Calculated properties

With DD-PBE0 + transition-state theory with r2SCAN prefactors, we obtain for V_O in a-InGaZnO4 (cooling rate 270 K/ps) (site-averaged) (remark: a learned potential made the glass; not checked against measurements; in r2SCAN it would probably ionise first at most sites; a larger cell would probably lower r2SCAN's barrier at most sites) a log10 of the lowest-barrier hop's rate per second (charge 0, the vacancy moves, at 100 °C) of -8.1, a log10 of the lowest-barrier hop's rate per second (charge 0, the vacancy moves, at 250 °C) of -1.7 and a log10 of the lowest-barrier hop's rate per second (charge 0, the vacancy moves, at 400 °C) of 1.8.
With HSE06 + transition-state theory with r2SCAN prefactors, we obtain for V_O defect in amorphous In-Ga oxide, In/Ga = 1/2 (site-averaged) (remark: a learned potential made the glass; not checked against measurements) a log10 of the lowest-barrier hop's rate per second (charge +2, the vacancy moves, at 100 °C) of 3.3, a log10 of the lowest-barrier hop's rate per second (charge +2, the vacancy moves, at 250 °C) of 6.0 and a log10 of the lowest-barrier hop's rate per second (charge +2, the vacancy moves, at 400 °C) of 7.6.
Calculations on an interstitial H2 molecule in amorphous In-Zn oxide (In:Zn = 1:2) (mean over sites beside voids) with HISS + transition-state theory with r2SCAN prefactors (remark: a learned potential made the glass; not checked against measurements) yield a log10 of the lowest-barrier hop's rate per second (charge 0, from H2 to one H on metal and a hydroxyl, at 100 °C) of 6.3, a log10 of the lowest-barrier hop's rate per second (charge 0, from H2 to one H on metal and a hydroxyl, at 250 °C) of 7.9 and a log10 of the lowest-barrier hop's rate per second (charge 0, from H2 to one H on metal and a hydroxyl, at 400 °C) of 8.8.
With HISS + transition-state theory with r2SCAN prefactors, we obtain for interstitial molecular H2 in amorphous In-Ga-Zn-O with In:Ga:Zn of 1:3:6 (averaged over void-adjacent sites) (remark: a learned potential made the glass; not checked against measurements) a log10 of the lowest-barrier hop's rate per second (charge 0, H2 moves to another place, at 100 °C) of -1.7, a log10 of the lowest-barrier hop's rate per second (charge 0, H2 moves to another place, at 250 °C) of 2.3 and a log10 of the lowest-barrier hop's rate per second (charge 0, H2 moves to another place, at 400 °C) of 4.4.
With HSE06 (relaxed in HSE06) + transition-state theory with r2SCAN prefactors, we obtain for H interstitial in amorphous Ga-Zn-O (Ga:Zn = 2:1) (site-averaged) (remark: a learned potential made the glass; not checked against measurements; in r2SCAN it would probably ionise first at some sites) a log10 of the lowest-barrier hop's rate per second (charge -1, H moves among the metals, at 100 °C) of 1.7, a log10 of the lowest-barrier hop's rate per second (charge -1, H moves among the metals, at 250 °C) of 4.9 and a log10 of the lowest-barrier hop's rate per second (charge -1, H moves among the metals, at 400 °C) of 6.7.
With HSE06 + transition-state theory with r2SCAN prefactors, we obtain for an O vacancy that has trapped two H in amorphous Ga–Zn oxide of composition Ga:Zn = 1:5 (site-averaged) (remark: a learned potential made the glass; not checked against measurements) a log10 of the lowest-barrier hop's rate per second (charge 0, from two H on metals to one H on metal and a hydroxyl, at 100 °C) of -11.5, a log10 of the lowest-barrier hop's rate per second (charge 0, from two H on metals to one H on metal and a hydroxyl, at 250 °C) of -4.6 and a log10 of the lowest-barrier hop's rate per second (charge 0, from two H on metals to one H on metal and a hydroxyl, at 400 °C) of -0.6.
Calculations on interstitial molecular H2 in amorphous In-Ga-Zn-O with In:Ga:Zn of 4:2:3 (averaged over void-adjacent sites) with HSE06 (relaxed in HSE06) + transition-state theory with r2SCAN prefactors (remark: a learned potential made the glass; not checked against measurements) yield a log10 of the lowest-barrier hop's rate per second (charge 0, from H2 to one H on metal and a hydroxyl, at 100 °C) of 7.1, a log10 of the lowest-barrier hop's rate per second (charge 0, from H2 to one H on metal and a hydroxyl, at 250 °C) of 8.7 and a log10 of the lowest-barrier hop's rate per second (charge 0, from H2 to one H on metal and a hydroxyl, at 400 °C) of 9.5.
Calculations on H interstitial in amorphous Ga-Zn-O (Ga:Zn = 1:1) (site-averaged) with HSE06 + transition-state theory with r2SCAN prefactors (remark: a learned potential made the glass; not checked against measurements; in r2SCAN it would probably ionise first at some sites) yield a log10 of the lowest-barrier hop's rate per second (charge -1, H moves among the metals, at 100 °C) of 2.5, a log10 of the lowest-barrier hop's rate per second (charge -1, H moves among the metals, at 250 °C) of 5.5 and a log10 of the lowest-barrier hop's rate per second (charge -1, H moves among the metals, at 400 °C) of 7.2.
With DD-PBE0 + transition-state theory with r2SCAN prefactors, we obtain for an O vacancy holding two H in amorphous In-Ga-Zn oxide (In:Ga:Zn = 5:1:6) (site-averaged) (remark: a learned potential made the glass; not checked against measurements) a log10 of the lowest-barrier hop's rate per second (charge 0, H moves among the metals, at 100 °C) of 3.7, a log10 of the lowest-barrier hop's rate per second (charge 0, H moves among the metals, at 250 °C) of 6.3 and a log10 of the lowest-barrier hop's rate per second (charge 0, H moves among the metals, at 400 °C) of 7.8.
With r2SCAN + transition-state theory, we obtain for (H2)_i in a-InGaO (In:Ga = 3:1) (averaged over void-adjacent sites) (remark: a learned potential made the glass; not checked against measurements) a log10 of the lowest-barrier hop's rate per second (charge 0, from H2 to one H on metal and a hydroxyl, at 100 °C) of 5.8, a log10 of the lowest-barrier hop's rate per second (charge 0, from H2 to one H on metal and a hydroxyl, at 250 °C) of 7.7 and a log10 of the lowest-barrier hop's rate per second (charge 0, from H2 to one H on metal and a hydroxyl, at 400 °C) of 8.8.
Calculations on an O vacancy holding two H in amorphous In-Ga-Zn oxide (In:Ga:Zn = 2:1:2) (mean over sites) with HISS + transition-state theory with r2SCAN prefactors (remark: a learned potential made the glass; not checked against measurements; a larger cell would probably lower r2SCAN's barrier at some sites) yield a log10 of the lowest-barrier hop's rate per second (charge 0, from two H on metals to H2, at 100 °C) of -10.3, a log10 of the lowest-barrier hop's rate per second (charge 0, from two H on metals to H2, at 250 °C) of -3.5 and a log10 of the lowest-barrier hop's rate per second (charge 0, from two H on metals to H2, at 400 °C) of 0.3.
With HSE06 (relaxed in HSE06) + transition-state theory with r2SCAN prefactors, we obtain for interstitial molecular H2 in amorphous In-Ga-Zn-O with In:Ga:Zn of 3:1:2 (averaged over void-adjacent sites) (remark: a learned potential made the glass; not checked against measurements) a log10 of the lowest-barrier hop's rate per second (charge 0, H2 moves to another place, at 100 °C) of -1.0, a log10 of the lowest-barrier hop's rate per second (charge 0, H2 moves to another place, at 250 °C) of 2.7 and a log10 of the lowest-barrier hop's rate per second (charge 0, H2 moves to another place, at 400 °C) of 4.8.
Calculations on an O vacancy holding two H in amorphous In-Ga-Zn oxide (In:Ga:Zn = 1:1:2) (site-averaged) with r2SCAN + transition-state theory (remark: a learned potential made the glass; not checked against measurements; in r2SCAN it would probably ionise first at some sites) yield a log10 of the lowest-barrier hop's rate per second (charge 0, from two H on metals to one H on metal and a hydroxyl, at 100 °C) of 0.4, a log10 of the lowest-barrier hop's rate per second (charge 0, from two H on metals to one H on metal and a hydroxyl, at 250 °C) of 4.0 and a log10 of the lowest-barrier hop's rate per second (charge 0, from two H on metals to one H on metal and a hydroxyl, at 400 °C) of 6.1.